First-principles data

[r²SCAN] CrCaGe3 (P63/mmc): states at the Fermi level per eV per atom of its element (Ca 3d) = 0.023, states at the Fermi level per eV per atom of its element (Cr 3d) = 0.16, states at the Fermi level per eV per atom of its element (Ge 4s) = 0.001, states at the Fermi level per eV per atom of its element (Ge 4p) = 0.051
[r2SCAN+rVV10] Ba3Ag4Bi4 (Immm): plasma frequency = 2.07 eV, rms Fermi velocity = 5.61 ×10⁵ m/s, resistivity times mean free path = 67.8 ×10⁻¹⁶ Ω m², lowest plasma frequency = 0.66 eV, highest plasma frequency = 2.66 eV, resistivity times mean free path along best axis = 44.3 ×10⁻¹⁶ Ω m²
[r²SCAN] ZnAsF7 (Imma): elastic constant (C11) = 88.6 GPa, elastic constant (C12) = 20.0 GPa, elastic constant (C13) = 9.9 GPa, elastic constant (C22) = 63.8 GPa, elastic constant (C23) = 14.3 GPa, elastic constant (C33) = 9.5 GPa
[r²SCAN] MgZn2-type Re2Ho: elastic constant (C11) = 315 GPa, elastic constant (C12) = 182 GPa, elastic constant (C13) = 164 GPa, elastic constant (C33) = 325 GPa, elastic constant (C44) = 39.7 GPa
[r²SCAN] HfZrNi (Fddd): absorption of a small sphere in water (400 to 700 nm) = 16 μm²/μm³, absorption of a small sphere in water (700 to 1350 nm) = 3.7 μm²/μm³
[r²SCAN] PtNbTa2 (P42/mmc): states at Fermi level with spin-orbit coupling = 1.05 per eV per atom, cohesive energy with spin-orbit coupling = 7.11 eV/atom
[r2SCAN+rVV10] C9H16B10N2 (P-1): nearest neighbours (C–H) = 1.08 Å, nearest neighbours (H–B) = 1.18 Å, nearest neighbours (C–N) = 1.31 Å, nearest neighbours (B–N) = 1.48 Å
[r²SCAN] Cu4Ca4Si3 (Cmcm): states at the Fermi level = 0.33 per eV per atom